DFT results

the gas-phase silylation VOCl3 + SiHCl3 → VO(SiCl3)Cl2 + HCl by ωB97X-D3(BJ) → activation entropy at 298 K and 1 bar (from separated reactants, singlet path) -162.4 J/(mol K), zero-point contribution to the activation enthalpy (from separated reactants, singlet path) -6.5 kJ/mol
α-cristobalite SiO$_{2}$(101) with 4.9 × 10¹⁴ F atoms per cm², ligand transfer F* + SiBr(CH3)3 → Br* + SiF(CH3)3, which hands Br to a top Si atom (originally bonded to 3 O and 1 F), 1.63 nm² slab cell by r2SCAN+rVV10 → zero-point correction to the activation barrier (from the adsorbed state) -0.01 eV, zero-point correction to the transition-state energy (relative to the separated reactants) 0.01 eV, zero-point correction to the adsorption energy before reaction 0.03 eV, zero-point correction to the reaction energy (from the separated reactants to the separated products) -0.02 eV
bare Mo(110), band of the umbrella of CH3 bonded to Al (one mode per cell) at the reacting site after the step AlMe2(OiPr) → AlMe(OiPr)* + Me*, 1.1 nm² cell by r2SCAN+rVV10 (remark: such values missed their lab check in r2SCAN+rVV10; the product may have lower forms) → harmonic wavenumber 1189 cm-1, harmonic wavenumber with D in place of H 930 cm-1
Zr in place of one Ru atom 0.3 Å below the Ru(10-11) surface by r2SCAN+rVV10 on rescaled rev-vdW-DF2 geometries (remark: the same calculation in rev-vdW-DF2 missed its lab check on pure metals) → substitution energy (Zr taken from solid Zr, Ru returned to solid Ru) -1.61 eV, segregation energy (from the like site 4.4 Å deep, negative if this site is favored) -1.16 eV
clean Si$_{0.5}$Ge$_{0.5}$(100)-p(2×2) with buckled dimers, N atom (in FN; bonded to F, and to Si and Ge of the surface) of reacted NF3 (split into FN (on Ge and Si), F (on Si) and F (on Ge)), adsorbate coverage of 0.82 per nm² by r2SCAN ΔSCF on r2SCAN+rVV10 geometries (remark: not checked against measurements; one random arrangement of the alloy; other products may be lower) → initial-state part of the N 1s shift (relative to N bonded to 3 F in gaseous NF3) -6.07 eV
Si dangling bond (backed by three O) with added O near the interface of SiO2 on Si0.75Ge0.25(001) strained to Si, 3.6 Å deep in a-SiO$_{2}$, measured from interface 2 by HSE06 (remark: one site in one model; the passivant also bonds to other atoms) → net spin moment (charge state -1) 0.00 μB, length of the O atom's shortest bond, to Si (charge state -1) 1.625 Å, intrinsic atomic orbital (IAO) charge of the O atom (charge state -1) -0.94 e
hydroxyl-covered wurtzite-type ZnO(0001) bearing 5.6 bridge-bonded OH groups per square nanometer, surface Zn atom (bonded to 4 O; 1.3 Å below the adsorbate-free surface's top heavy atom; one of 2 alike) beside intact adsorbed NH3, adsorbate coverage of 0.92 per nm² by r2SCAN+rVV10 (remark: the slab has an unscreened polarization field; a bond of the surface opens) → shortest bond length Zn-O 1.97 Å, longest bond length Zn-O 2.03 Å
Ni atom added to borophosphosilicate glass (3 B : 2 P : 14 Si), charge q = +1, average of all cells by PBEsol on r2SCAN geometries (remark: not checked against measurements; the glass is a bond-switching model) → barrier to migrate 10 Å from its lowest site 1.55 eV